Relaxed structures from a DFT study of Pd on Al's site in InAl7N8 (Cm)

They can include metastable forms and reference structures, such as a clean host or a free molecule. Learned potentials proposed many of the starting structures, and made any amorphous part.

A periodic cell (Al27In4N32Pd, charge +1, net moment 2 μB), relaxed in HSE06 with forces of up to 0.13 eV/Å left:
64
Lattice="-5.0701 6.3149 5.4776 5.0701 6.3149 -5.4776 -5.1002 6.3149 -5.4806" pbc="T T T"
Al -0.032 10.995 -8.218
N -0.736 9.466 -7.433
Al -2.617 9.434 -7.297
Pd -2.526 12.631 -7.285
Al -2.617 15.827 -7.297
N -0.538 12.63 -7.249
N -2.989 6.315 -5.48
N 1.915 6.316 -5.462
N -3.171 9.468 -5.454
In 0.005 9.467 -5.486
N 2.108 9.486 -5.484
N -3.171 15.792 -5.454
Al -0.042 6.315 -5.444
Al -5.124 9.474 -5.447
N -2.967 12.63 -5.353
Al -5.124 15.787 -5.447
Al 2.542 7.902 -4.572
N -0.69 7.787 -4.482
Al -2.564 7.883 -4.533
N -5.756 7.999 -4.472
N -5.747 10.945 -4.472
Al -2.528 10.999 -4.491
N -0.66 11.146 -4.458
N -5.747 14.316 -4.472
Al -2.528 14.261 -4.491
N -5.756 17.262 -4.472
N 1.837 4.621 -2.801
N 1.837 8.011 -2.801
N -3.197 4.724 -2.716
Al -0.073 4.737 -2.741
N -3.196 7.907 -2.716
Al -0.073 7.894 -2.741
Al -5.102 7.951 -2.74
Al -5.105 11.042 -2.724
N -3.191 11.025 -2.709
Al -0.017 11.068 -2.712
Al -5.105 14.219 -2.724
N -3.191 14.236 -2.709
N -0.711 6.315 -1.96
N -5.806 9.48 -1.956
N -0.723 12.63 -1.96
Al -2.509 3.163 -1.825
N -0.594 3.157 -1.813
Al -2.616 6.316 -1.82
Al -2.509 9.468 -1.825
N -0.594 9.474 -1.812
Al -7.583 12.63 -1.829
N -5.664 12.63 -1.817
Al -2.61 12.63 -1.839
N -3.139 6.315 0.038
In -0.001 6.316 -0.007
In -5.064 9.479 -0.009
N -2.962 9.46 -0.006
Al -5.071 6.315 0.11
Al -2.528 11.044 0.906
Al -7.634 11.063 0.945
Al -2.531 4.731 0.963
N -5.73 7.8 1.019
Al -2.531 7.9 0.963
N -5.76 11.159 0.996
N -3.173 4.768 2.767
Al -5.087 7.878 2.766
N -3.173 7.863 2.767
In -5.059 6.315 5.466

A periodic cell (Al27In4N32Pd, net moment 3 μB), relaxed in HSE06 with forces of up to 0.12 eV/Å left:
64
Lattice="-5.0701 6.3149 5.4776 5.0701 6.3149 -5.4776 -5.1002 6.3149 -5.4806" pbc="T T T"
Al -0.014 11.019 -8.209
N -0.734 9.474 -7.435
Al -2.623 9.45 -7.304
Pd -2.518 12.63 -7.339
N -0.407 12.63 -7.273
Al -2.622 15.811 -7.304
N -2.992 6.315 -5.478
N 1.918 6.315 -5.457
N -3.17 9.472 -5.454
In 0.003 9.473 -5.486
N 2.106 9.486 -5.483
N -3.17 15.789 -5.455
Al -0.037 6.316 -5.444
Al -5.123 9.474 -5.443
Al -5.123 15.786 -5.443
N -3.028 12.63 -5.314
N -0.687 7.786 -4.488
Al -2.558 7.89 -4.536
Al 2.538 7.907 -4.548
N -5.754 8.001 -4.468
N -5.756 10.938 -4.466
Al -2.544 11.029 -4.498
N -0.663 11.153 -4.46
Al -2.544 14.232 -4.498
N -5.756 14.322 -4.466
N -5.754 17.26 -4.468
N 1.815 4.606 -2.804
N 1.815 8.025 -2.805
N -3.172 4.705 -2.727
Al -0.07 4.739 -2.737
Al -5.084 7.927 -2.732
N -3.172 7.926 -2.727
Al -0.07 7.892 -2.737
Al -5.105 11.035 -2.725
N -3.192 11.024 -2.699
Al -0.019 11.069 -2.715
Al -5.105 14.226 -2.725
N -3.192 14.237 -2.699
N -0.733 6.315 -1.965
N -5.804 9.472 -1.958
N -0.724 12.63 -1.957
N -0.597 3.149 -1.807
Al -2.506 3.158 -1.823
Al -2.641 6.315 -1.826
Al -2.506 9.473 -1.823
N -0.597 9.482 -1.807
Al -7.586 12.63 -1.827
N -5.666 12.63 -1.818
Al -2.614 12.631 -1.834
In -0.011 6.316 -0.012
In -5.067 9.473 -0.008
N -2.964 9.46 -0.005
Al -5.073 6.315 0.072
N -3.127 6.315 0.051
Al -2.532 11.039 0.93
Al -7.627 11.056 0.942
Al -2.531 4.731 0.965
N -5.733 7.793 1.017
Al -2.532 7.9 0.965
N -5.757 11.16 0.99
N -3.173 4.769 2.773
Al -5.089 7.877 2.763
N -3.173 7.862 2.773
In -5.066 6.316 5.472

A periodic cell (Al27In4N32Pd, charge -1, net moment 2 μB), relaxed in HSE06 with forces of up to 0.14 eV/Å left:
64
Lattice="-5.0701 6.3149 5.4776 5.0701 6.3149 -5.4776 -5.1002 6.3149 -5.4806" pbc="T T T"
Al -0.024 11.036 -8.194
N -0.739 9.477 -7.435
Al -2.637 9.484 -7.322
Pd -2.49 12.631 -7.334
Al -2.637 15.777 -7.322
N -0.351 12.63 -7.238
Al -0.04 6.316 -5.451
N 1.911 6.316 -5.473
N -3.174 9.478 -5.458
In 0.008 9.468 -5.486
N 2.111 9.495 -5.491
In -5.054 12.631 -5.512
N -3.174 15.784 -5.458
Al -5.125 9.479 -5.441
Al -5.125 15.781 -5.441
N -2.993 12.63 -5.237
N -0.708 7.782 -4.504
Al -2.57 7.893 -4.544
Al 2.525 7.905 -4.54
N -5.756 8.004 -4.464
N -5.748 10.949 -4.472
Al -2.535 11.035 -4.486
Al -2.536 14.226 -4.487
N -5.748 14.312 -4.472
N -5.757 17.256 -4.464
N -0.649 11.142 -4.447
N 1.779 4.587 -2.854
N 1.779 8.046 -2.855
Al -0.066 4.745 -2.753
Al -0.066 7.886 -2.753
N -3.173 4.703 -2.734
Al -5.094 7.91 -2.717
N -3.173 7.929 -2.735
Al -5.104 11.03 -2.729
N -3.192 11.01 -2.684
Al -0.008 11.062 -2.708
Al -5.105 14.231 -2.728
N -3.192 14.25 -2.684
N -0.749 6.315 -1.965
N -5.809 9.468 -1.958
N -0.724 12.63 -1.962
Al -2.504 3.167 -1.824
N -0.599 3.151 -1.805
Al -2.662 6.316 -1.817
Al -2.503 9.464 -1.823
N -0.598 9.48 -1.805
Al -7.588 12.631 -1.825
N -5.667 12.63 -1.823
Al -2.618 12.63 -1.842
In -5.062 9.477 -0.009
N -2.959 9.451 -0.012
N -8.081 12.63 -0.004
In -0.014 12.629 -0.003
Al -5.072 6.316 0.081
N -3.118 6.315 0.069
Al -2.545 11.041 0.938
Al -7.641 11.053 0.935
Al -2.522 4.735 0.969
N -5.72 7.803 1.03
Al -2.523 7.896 0.969
N -5.778 11.164 0.974
N -3.165 4.77 2.781
Al -5.078 7.884 2.769
N -3.166 7.861 2.78

A periodic cell (Al27In4N32Pd, charge -2, net moment 1 μB), relaxed in HSE06:
64
Lattice="-5.0701 6.3149 5.4776 5.0701 6.3149 -5.4776 -5.1002 6.3149 -5.4806" pbc="T T T"
Al -0.03 11.037 -8.181
N -0.733 9.467 -7.432
Al -2.637 9.492 -7.324
Pd -2.422 12.635 -7.308
Al -2.637 15.768 -7.324
N -0.245 12.63 -7.24
N -3.021 6.315 -5.476
N 1.909 6.315 -5.466
In 5.045 6.315 -5.472
N -3.182 9.474 -5.455
In 0.009 9.47 -5.482
N 2.108 9.508 -5.503
N -3.182 15.787 -5.455
Al -0.041 6.315 -5.45
Al -5.131 9.479 -5.44
Al -5.131 15.782 -5.44
N -3.015 12.63 -5.211
N -0.713 7.783 -4.512
Al -2.572 7.896 -4.546
Al 2.516 7.919 -4.527
N -5.76 8.007 -4.459
N -5.747 10.952 -4.472
Al -2.539 11.04 -4.499
Al -2.538 14.22 -4.499
N -5.747 14.309 -4.472
N -5.76 17.254 -4.458
N -0.648 11.143 -4.444
N 1.745 4.492 -2.891
N 1.744 8.141 -2.892
Al -0.058 4.734 -2.757
Al -0.059 7.897 -2.757
N -3.168 4.692 -2.745
Al -5.101 7.908 -2.704
N -3.168 7.939 -2.745
Al -5.101 11.031 -2.73
N -3.192 11.015 -2.683
Al -0.002 11.06 -2.705
Al -5.101 14.229 -2.73
N -3.192 14.246 -2.683
N -0.758 6.315 -1.978
N -5.803 9.479 -1.954
N -0.722 12.63 -1.956
N -0.609 3.141 -1.798
Al -2.505 3.165 -1.83
Al -2.687 6.315 -1.822
Al -2.505 9.466 -1.829
N -0.609 9.49 -1.798
Al -7.588 12.63 -1.818
N -5.665 12.63 -1.823
Al -2.616 12.63 -1.838
In 0.046 6.315 -0.052
N -2.962 9.438 -0.025
In -5.061 9.476 -0.004
Al -5.073 6.315 0.074
N -3.11 6.315 0.077
Al -7.642 11.05 0.932
Al -2.522 4.737 0.974
N -5.718 7.803 1.034
Al -2.522 7.894 0.974
Al -2.554 11.027 0.952
N -5.783 11.163 0.966
N -3.161 4.785 2.787
N -3.161 7.846 2.787
Al -5.072 7.885 2.772

A periodic cell (Al27In4N32Pd, charge -3), relaxed in HSE06 with forces of up to 0.11 eV/Å left:
64
Lattice="-5.0701 6.3149 5.4776 5.0701 6.3149 -5.4776 -5.1002 6.3149 -5.4806" pbc="T T T"
Al -0.06 11.045 -8.183
Pd -2.198 12.615 -7.624
N -0.722 9.451 -7.427
Al -2.626 9.51 -7.318
Al -2.626 15.751 -7.317
N -3.013 6.316 -5.469
In 5.051 6.316 -5.462
N -3.167 9.484 -5.459
In 0.031 9.468 -5.473
N 2.126 9.491 -5.48
N -3.166 15.777 -5.458
Al -0.03 6.315 -5.448
Al -5.113 9.497 -5.449
Al -5.111 15.763 -5.449
N -3.013 12.631 -5.238
N -0.713 7.78 -4.516
Al -2.571 7.907 -4.541
Al 2.541 7.873 -4.468
N -5.73 8.032 -4.484
N -5.734 10.961 -4.475
Al -2.542 11.064 -4.509
Al -2.541 14.198 -4.508
N -5.733 14.3 -4.475
N -5.728 17.228 -4.486
N -0.645 11.139 -4.435
N 1.712 4.487 -2.868
N 1.717 8.141 -2.864
N -3.166 4.656 -2.755
N -3.164 7.978 -2.757
Al -0.082 4.752 -2.749
Al -5.124 7.906 -2.707
Al -0.079 7.878 -2.749
Al -5.085 11.038 -2.737
N -3.179 11.019 -2.678
Al 0.008 11.05 -2.7
Al -5.084 14.223 -2.738
N -3.179 14.243 -2.678
N -0.826 6.316 -1.979
N -0.705 12.63 -1.957
N -5.793 9.494 -1.949
N -0.609 3.144 -1.796
Al -2.502 3.16 -1.817
Al -2.822 6.317 -1.809
Al -2.5 9.473 -1.817
N -0.607 9.487 -1.797
Al -7.578 12.63 -1.81
N -5.657 12.631 -1.822
Al -2.604 12.631 -1.839
N -5.093 6.32 -1.736
In 0.074 6.316 -0.094
In -5.038 9.479 0.005
N -2.942 9.455 -0.003
N -3.158 12.631 -0.004
Al -5.06 6.316 0.101
N -3.097 6.316 0.135
Al -7.642 11.039 0.938
Al -2.506 4.731 0.989
N -5.715 7.808 1.043
Al -2.505 7.901 0.988
Al -2.527 11.074 1.009
N -5.784 11.166 0.962
N -3.15 4.781 2.806
Al -5.061 7.896 2.778
N -3.15 7.85 2.805

A periodic cell (Al27In4N32Pd, charge +3), relaxed in DD-RSH-CAM:
64
Lattice="-5.0701 6.3149 5.4776 5.0701 6.3149 -5.4776 -5.1002 6.3149 -5.4806" pbc="T T T"
Al -0.009 10.946 -8.263
N -0.727 9.46 -7.438
Al -2.582 9.388 -7.261
Pd -2.525 12.63 -7.334
N -0.577 12.63 -7.302
Al -0.037 6.315 -5.457
N 1.926 6.315 -5.477
N -3.162 9.458 -5.458
In 0.009 9.469 -5.489
N 2.108 9.471 -5.477
N -2.999 12.63 -5.496
N -3.162 15.802 -5.458
Al 2.581 7.882 -4.634
N -0.661 7.786 -4.478
Al -2.544 7.872 -4.537
N -5.744 7.996 -4.494
N -5.743 10.933 -4.476
Al -2.519 10.96 -4.5
N -0.672 11.148 -4.473
N -5.743 14.327 -4.476
Al -2.519 14.3 -4.5
N -5.744 17.264 -4.494
Al -5.079 7.999 -2.785
N -3.192 4.724 -2.718
N 1.883 4.737 -2.73
Al -0.13 4.753 -2.727
N -3.193 7.906 -2.718
Al -0.13 7.877 -2.727
N 1.883 7.893 -2.73
Al -5.101 11.05 -2.733
N -3.187 11.036 -2.736
Al -0.025 11.068 -2.723
Al -5.101 14.21 -2.733
N -3.187 14.224 -2.736
N -0.733 6.315 -1.953
N -5.797 9.485 -1.96
N -0.711 12.63 -1.968
Al -2.594 12.63 -1.86
Al -2.509 3.154 -1.83
N -0.585 3.165 -1.824
Al -2.627 6.315 -1.825
Al -2.509 9.476 -1.829
N -0.585 9.466 -1.824
Al -7.653 9.558 -1.784
Al -7.573 12.63 -1.837
N -5.662 12.63 -1.827
Al -0.019 3.16 0.021
N -3.155 6.315 0.028
In -0.077 6.315 0.005
In -5.061 9.476 -0.011
N -2.962 9.474 0.001
Al -0.019 9.471 0.021
In -10.129 12.63 -0.034
N -8.033 12.63 -0.012
Al -5.07 6.315 0.136
Al -2.489 11.063 0.843
Al -7.614 11.073 0.941
Al -2.527 4.721 0.954
N -5.742 7.797 1.005
Al -2.527 7.909 0.954
N -5.731 11.16 1
N -3.178 4.748 2.751
Al -5.095 7.878 2.755
N -3.178 7.882 2.751

A periodic cell (Al27In4N32Pd, charge +2, net moment 1 μB), relaxed in DD-RSH-CAM with forces of up to 0.14 eV/Å left:
64
Lattice="-5.0701 6.3149 5.4776 5.0701 6.3149 -5.4776 -5.1002 6.3149 -5.4806" pbc="T T T"
Al -0.026 10.971 -8.24
N -0.738 9.468 -7.432
Al -2.602 9.421 -7.275
Pd -2.547 12.63 -7.296
N -0.578 12.63 -7.261
N -2.983 6.316 -5.479
Al -0.048 6.315 -5.453
N 1.913 6.315 -5.473
N -3.169 9.475 -5.452
In 0.001 9.468 -5.485
N 2.103 9.476 -5.474
N -3.169 15.786 -5.452
Al -5.125 9.48 -5.448
N -2.971 12.63 -5.355
Al -5.125 15.781 -5.448
Al -0.017 12.63 -5.344
Al 2.565 7.885 -4.612
N -0.68 7.785 -4.479
Al -2.556 7.88 -4.536
N -5.75 7.998 -4.483
N -5.749 10.941 -4.468
Al -2.519 10.986 -4.475
N -0.661 11.141 -4.452
N -5.749 14.32 -4.469
Al -2.519 14.275 -4.475
N -5.75 17.263 -4.483
N 1.868 4.729 -2.785
N 1.868 7.902 -2.785
Al -5.096 7.975 -2.762
N -3.2 4.73 -2.714
Al -0.104 4.756 -2.737
N -3.2 7.901 -2.714
Al -0.104 7.875 -2.737
Al -5.106 11.041 -2.725
N -3.19 11.025 -2.707
Al -0.021 11.065 -2.709
Al -5.106 14.22 -2.725
N -3.19 14.236 -2.707
N -5.808 9.477 -1.955
N -0.717 12.63 -1.962
N -0.716 6.316 -1.944
Al -2.512 3.163 -1.82
N -0.586 3.171 -1.819
Al -2.615 6.315 -1.815
Al -7.672 9.524 -1.797
Al -2.511 9.468 -1.82
N -0.586 9.46 -1.819
Al -7.581 12.63 -1.824
N -5.668 12.631 -1.825
Al -2.603 12.631 -1.843
N -3.159 6.316 0.036
In -0.026 6.315 0.015
In -5.069 9.478 -0.007
N -2.967 9.47 0.003
In -10.148 12.631 -0.025
Al -7.626 11.066 0.941
Al -2.505 11.061 0.866
Al -2.53 4.726 0.958
N -5.73 7.805 1.025
Al -2.53 7.906 0.958
N -5.75 11.161 1
N -3.176 4.75 2.76
Al -5.091 7.881 2.769
N -3.176 7.881 2.761

A periodic cell (Al27In4N32Pd, charge +1, net moment 2 μB), relaxed in DD-RSH-CAM with forces of up to 0.13 eV/Å left:
64
Lattice="-5.0701 6.3149 5.4776 5.0701 6.3149 -5.4776 -5.1002 6.3149 -5.4806" pbc="T T T"
Al -0.031 10.991 -8.22
N -0.735 9.466 -7.435
Al -2.615 9.429 -7.297
Pd -2.52 12.631 -7.28
N -0.541 12.63 -7.251
Al -2.615 15.832 -7.297
N -2.988 6.315 -5.48
N 1.918 6.316 -5.462
N -3.168 9.469 -5.453
In 0.003 9.467 -5.485
N 2.107 9.487 -5.484
N -3.168 15.792 -5.453
Al -0.042 6.315 -5.442
Al -5.124 9.475 -5.445
N -2.968 12.63 -5.355
Al -5.124 15.785 -5.445
Al 2.544 7.906 -4.575
N -0.689 7.785 -4.48
Al -2.561 7.881 -4.533
N -5.757 8.001 -4.471
N -5.749 10.942 -4.47
Al -2.528 11.004 -4.49
N -0.661 11.148 -4.457
N -5.749 14.319 -4.47
Al -2.529 14.256 -4.49
N -5.757 17.259 -4.471
N 1.836 4.61 -2.806
N 1.836 8.021 -2.806
N -3.196 4.725 -2.715
Al -0.074 4.737 -2.741
N -3.196 7.906 -2.716
Al -0.074 7.894 -2.741
Al -5.101 7.955 -2.742
Al -5.105 11.042 -2.725
N -3.191 11.024 -2.708
Al -0.018 11.069 -2.713
Al -5.105 14.219 -2.725
N -3.191 14.236 -2.708
N -0.706 6.315 -1.962
N -5.805 9.48 -1.957
N -0.723 12.63 -1.962
Al -2.509 3.162 -1.823
N -0.595 3.156 -1.813
Al -2.612 6.316 -1.821
Al -2.509 9.468 -1.823
N -0.594 9.475 -1.812
Al -7.584 12.631 -1.828
N -5.665 12.63 -1.816
Al -2.609 12.63 -1.84
N -3.14 6.315 0.037
In -0.007 6.316 -0.002
In -5.067 9.479 -0.008
N -2.963 9.459 -0.007
Al -5.073 6.315 0.112
Al -2.526 11.04 0.902
Al -7.631 11.065 0.945
Al -2.531 4.73 0.962
N -5.731 7.798 1.02
Al -2.531 7.901 0.962
N -5.76 11.161 0.998
N -3.174 4.769 2.767
Al -5.088 7.877 2.764
N -3.174 7.862 2.767
In -5.061 6.315 5.466

A periodic cell (Al27In4N32Pd, net moment 3 μB), relaxed in DD-RSH-CAM with forces of up to 0.14 eV/Å left:
64
Lattice="-5.0701 6.3149 5.4776 5.0701 6.3149 -5.4776 -5.1002 6.3149 -5.4806" pbc="T T T"
Al -0.01 11.018 -8.211
N -0.735 9.476 -7.437
Al -2.623 9.448 -7.308
Pd -2.524 12.63 -7.33
N -0.41 12.63 -7.276
Al -2.623 15.813 -7.308
N -2.991 6.315 -5.479
N 1.921 6.315 -5.454
N -3.168 9.473 -5.455
In 0 9.474 -5.485
N 2.105 9.488 -5.485
N -3.168 15.788 -5.455
Al -0.037 6.316 -5.442
Al -5.124 9.474 -5.441
Al -5.124 15.786 -5.441
N -3.032 12.63 -5.309
N -0.687 7.785 -4.487
Al -2.555 7.888 -4.537
Al 2.537 7.913 -4.549
N -5.756 8.002 -4.466
N -5.758 10.935 -4.464
Al -2.545 11.032 -4.494
N -0.665 11.156 -4.46
Al -2.545 14.229 -4.494
N -5.758 14.326 -4.464
N -5.756 17.258 -4.466
N 1.817 4.606 -2.806
N 1.817 8.025 -2.806
N -3.169 4.706 -2.729
Al -0.068 4.737 -2.74
Al -5.08 7.928 -2.733
N -3.169 7.925 -2.729
Al -0.068 7.894 -2.74
Al -5.106 11.033 -2.725
N -3.193 11.024 -2.696
Al -0.02 11.07 -2.717
Al -5.106 14.228 -2.725
N -3.193 14.237 -2.696
N -0.726 6.315 -1.967
N -5.804 9.469 -1.96
N -0.724 12.63 -1.959
N -0.597 3.149 -1.808
Al -2.504 3.159 -1.823
Al -2.635 6.315 -1.828
Al -2.504 9.472 -1.823
N -0.597 9.482 -1.808
Al -7.587 12.63 -1.827
N -5.667 12.63 -1.818
Al -2.613 12.631 -1.834
N -3.125 6.315 0.048
In -0.018 6.316 -0.005
In -5.069 9.472 -0.007
N -2.964 9.458 -0.007
Al -5.072 6.316 0.071
Al -2.533 11.033 0.929
Al -7.625 11.057 0.941
Al -2.531 4.73 0.965
N -5.735 7.789 1.017
Al -2.531 7.901 0.965
N -5.757 11.161 0.99
N -3.174 4.77 2.772
Al -5.09 7.876 2.761
N -3.174 7.861 2.772
In -5.068 6.316 5.472

A periodic cell (Al27In4N32Pd, charge -1, net moment 2 μB), relaxed in DD-RSH-CAM:
64
Lattice="-5.0701 6.3149 5.4776 5.0701 6.3149 -5.4776 -5.1002 6.3149 -5.4806" pbc="T T T"
Al -0.018 11.035 -8.197
N -0.741 9.481 -7.438
Al -2.638 9.473 -7.325
Pd -2.514 12.633 -7.317
Al -2.639 15.789 -7.326
N -0.357 12.63 -7.246
N -3.011 6.315 -5.479
Al -0.044 6.315 -5.45
N 1.91 6.316 -5.466
In 5.053 6.315 -5.479
N -3.174 9.479 -5.456
In -0.001 9.473 -5.488
N 2.105 9.501 -5.495
In -5.065 12.63 -5.498
N -3.174 15.781 -5.457
Al -5.127 9.479 -5.44
Al -5.127 15.782 -5.44
N -3.003 12.629 -5.211
N -0.703 7.783 -4.504
Al -2.564 7.892 -4.545
Al 2.527 7.916 -4.547
N -5.755 8.006 -4.464
N -5.751 10.945 -4.467
Al -2.537 11.037 -4.474
Al -2.537 14.222 -4.475
N -5.751 14.316 -4.467
N -5.755 17.255 -4.463
N -0.65 11.146 -4.448
N 1.789 4.576 -2.861
N 1.787 8.06 -2.865
Al -0.056 4.739 -2.757
Al -0.056 7.893 -2.758
N -3.168 4.706 -2.737
Al -5.088 7.911 -2.719
N -3.169 7.924 -2.736
Al -5.107 11.026 -2.726
N -3.195 11.01 -2.675
Al -0.012 11.067 -2.711
Al -5.107 14.235 -2.726
N -3.195 14.251 -2.676
N -0.724 6.316 -1.968
N -5.811 9.464 -1.96
N -0.726 12.63 -1.959
N -0.597 3.149 -1.808
Al -2.502 3.169 -1.824
Al -2.638 6.315 -1.825
Al -2.502 9.462 -1.822
N -0.598 9.482 -1.807
Al -7.591 12.631 -1.823
N -5.671 12.63 -1.825
Al -2.618 12.63 -1.834
N -2.965 9.446 -0.016
In -5.071 9.473 -0.011
Al -5.073 6.315 0.075
N -3.117 6.316 0.056
Al -2.543 11.031 0.932
Al -7.633 11.053 0.932
Al -2.523 4.737 0.963
N -5.72 7.799 1.029
Al -2.522 7.895 0.964
N -5.772 11.162 0.975
N -3.169 4.776 2.773
Al -5.082 7.878 2.767
N -3.169 7.856 2.774

A periodic cell (Al27In4N32Pd, charge -2, net moment 1 μB), relaxed in DD-RSH-CAM:
64
Lattice="-5.0701 6.3149 5.4776 5.0701 6.3149 -5.4776 -5.1002 6.3149 -5.4806" pbc="T T T"
Al -0.02 11.038 -8.183
N -0.734 9.472 -7.434
Al -2.639 9.487 -7.33
Pd -2.426 12.634 -7.295
Al -2.639 15.774 -7.33
N -0.232 12.63 -7.246
N -3.021 6.315 -5.476
N 1.91 6.316 -5.463
In 5.042 6.315 -5.472
N -3.181 9.474 -5.456
In 0.004 9.472 -5.481
N 2.107 9.511 -5.506
N -3.181 15.787 -5.456
Al -0.042 6.315 -5.449
Al -5.132 9.478 -5.438
Al -5.132 15.783 -5.438
N -3.027 12.63 -5.192
N -0.711 7.781 -4.512
Al -2.567 7.895 -4.547
Al 2.515 7.929 -4.53
N -5.761 8.007 -4.456
N -5.751 10.946 -4.467
Al -2.541 11.046 -4.493
Al -2.541 14.214 -4.494
N -5.751 14.315 -4.467
N -5.761 17.253 -4.456
N -0.65 11.148 -4.445
N 1.742 4.479 -2.9
N 1.742 8.153 -2.901
Al -0.056 4.731 -2.759
Al -0.057 7.9 -2.759
N -3.161 4.69 -2.748
Al -5.091 7.908 -2.706
N -3.161 7.94 -2.748
Al -5.102 11.028 -2.728
N -3.193 11.013 -2.678
Al -0.004 11.064 -2.708
Al -5.102 14.233 -2.728
N -3.193 14.247 -2.678
N -0.748 6.316 -1.979
N -5.804 9.474 -1.956
N -0.724 12.63 -1.957
N -0.609 3.138 -1.798
Al -2.503 3.165 -1.829
Al -2.682 6.315 -1.826
Al -2.503 9.466 -1.828
N -0.61 9.493 -1.798
Al -7.59 12.63 -1.818
N -5.667 12.63 -1.824
Al -2.617 12.63 -1.835
In 0.035 6.315 -0.041
N -2.963 9.434 -0.028
In -5.066 9.473 -0.004
Al -5.069 6.315 0.068
N -3.104 6.316 0.076
Al -2.555 11.017 0.948
Al -7.638 11.051 0.931
Al -2.521 4.736 0.973
N -5.719 7.798 1.033
Al -2.521 7.895 0.973
N -5.781 11.165 0.966
N -3.162 4.788 2.786
N -3.162 7.843 2.786
Al -5.074 7.882 2.769

A periodic cell (Al27In4N32Pd, charge -3), relaxed in DD-RSH-CAM:
64
Lattice="-5.0701 6.3149 5.4776 5.0701 6.3149 -5.4776 -5.1002 6.3149 -5.4806" pbc="T T T"
Al -0.05 11.046 -8.182
Pd -2.204 12.613 -7.634
N -0.726 9.458 -7.428
Al -2.631 9.502 -7.321
Al -2.632 15.76 -7.321
N -3.014 6.316 -5.469
Al -0.036 6.316 -5.451
N 1.909 6.315 -5.472
In 5.048 6.316 -5.461
N -3.167 9.483 -5.456
In 0.025 9.471 -5.476
N 2.124 9.498 -5.484
N -3.166 15.778 -5.456
Al -5.115 9.491 -5.446
Al -5.114 15.769 -5.446
N -3.023 12.631 -5.2
N -0.707 7.78 -4.516
Al -2.563 7.904 -4.542
Al 2.541 7.886 -4.476
N -5.731 8.029 -4.477
N -5.732 10.955 -4.47
Al -2.538 11.065 -4.499
Al -2.538 14.197 -4.498
N -5.732 14.306 -4.471
N -5.73 17.231 -4.479
N -0.641 11.143 -4.434
N 1.71 4.461 -2.886
N 1.714 8.167 -2.883
N -3.162 4.655 -2.76
Al -0.076 4.747 -2.751
Al -0.073 7.884 -2.75
N -3.159 7.978 -2.761
Al -5.114 7.905 -2.706
Al -5.088 11.033 -2.732
N -3.182 11.016 -2.671
Al 0.006 11.059 -2.698
Al -5.089 14.228 -2.732
N -3.183 14.245 -2.671
N -0.809 6.316 -1.981
N -5.797 9.487 -1.95
N -0.714 12.631 -1.951
N -0.611 3.139 -1.795
Al -2.502 3.161 -1.816
Al -2.813 6.316 -1.819
Al -2.5 9.471 -1.817
N -0.61 9.492 -1.796
Al -7.586 12.631 -1.811
N -5.665 12.63 -1.825
Al -2.611 12.631 -1.834
N -5.078 6.32 -1.74
In 0.069 6.316 -0.086
N -2.946 9.448 -0.007
In -5.045 9.476 0.002
Al -5.054 6.317 0.097
N -3.09 6.316 0.127
Al -7.635 11.042 0.936
Al -2.501 4.733 0.984
N -5.711 7.804 1.044
Al -2.501 7.899 0.984
Al -2.528 11.06 1.001
N -5.779 11.166 0.961
N -3.152 4.785 2.799
N -3.152 7.847 2.799
Al -5.065 7.888 2.78
